DFT results

Q: What does r2SCAN shifted to the HSE06 gap give for OsUBa<sub>2</sub>O<sub>8</sub> [P-1, no. 2]?
A: The calculated onset above band gap is 0.20 eV, the onset of direct absorption at 10 per μm is 3.29 eV, the direct absorption at 589 nm is 1.6 per μm and the efficiency of an ideal solar cell 0.5 μm thick by direct absorption is 9.3 %.

Q: What does r2SCAN meta-GGA give for Ti<sub>4</sub>Pd<sub>3</sub>CaO<sub>12</sub> [Im-3, no. 204]?
A: The distance to the next valence band is 0.05 eV.